Simulation summary

1. the reaction CHCC* → CH* + C2* on Ru(10-15): harmonic transition-state theory on rev-vdW-DF2 (remark: this method missed its lab check on barriers) log10 of the forward rate constant in s⁻¹ at 200 °C 2.0, log10 of the forward rate constant in s⁻¹ at 300 °C 3.9, log10 of the forward rate constant in s⁻¹ at 400 °C 5.2, lg(k_rev/s⁻¹) at 300 °C, site-normalised, unit coverages -1.8
2. loss of one Cl atom from adsorbed Mo(CH3)Cl2 to the Mo(110) surface, leaving Mo(CH3)Cl* and Cl*: harmonic transition-state theory on RPBE//rev-vdW-DF2 log10 of the forward rate constant in s⁻¹ at 200 °C 13.0, log10 of the forward rate constant in s⁻¹ at 300 °C 13.1, log10 of the forward rate constant in s⁻¹ at 400 °C 13.1, lg(k_rev/s⁻¹) at 300 °C, site-normalised, unit coverages 3.6